DFT results

Task: estimate the r2SCAN+rVV10 result for I-42m Cu2CdSnS4(001) on Pnma Cs2S(001).
Answer: work of separation (WoS) 0.63 J/m^2, minimum atom–atom distance between film and substrate 2.19 Å and interfacial dipole energy 2.33 eV

Task: estimate the r2SCAN+rVV10 result for Sr(111) on VC(001) (rock salt structure).
Answer: interfacial cleavage energy 1.64 J/m^2, adhesion work (no more than twice the surface energy of the metal) 0.86 J/m^2, contact angle 0 deg and interfacial spacing d 2.47 Å